ScRuBi2O6 in R3, silicon replacing bismuth (Si_Bi) (site 1 of 2), 1 in 6 by DFT-PBEsol → average distance from the dopant site to its 6 nearest neighbors 1.856 Å, relative change in volume per atom -3.006 %
Ti2HfN3 in I4/mmm, neutral titanium on the hafnium site (Ti_Hf), 30-atom cell by DFT-r2SCAN → average displacement of first-nearest-neighbor atoms away from the defect site -0.024 Å, maximum host-atom displacement 0.037 Å
rock-salt ZrN in Fm-3m, (110) surface, 9.6 Å film by DFT-PBE → workfunction 2.80 eV; vs measured: ZrN (Fm-3m): work function 3.9 eV
VTiS2 in Pmc21, (010) surface, 17.4 Å film by DFT-PBEsol → surface energy σ 1.85 J m-2
Ba3NAs in Pm-3m by vdW-DF-cx → theoretical band gap 0.00 eV
zinc-blende SiGe in F-43m by DFT-PBE → atomic volume 21.9 Å³ per atom
ordered Ga0.2Al0.8Sb in Imm2, (100) surface, 8.7 Å film by DFT-HSE06 → IP 5.24 eV
NbTi3N4 in Cmmm by r²SCAN+rVV10 → N(E) within ~0.4 eV of E_F 0.427 states/eV per atom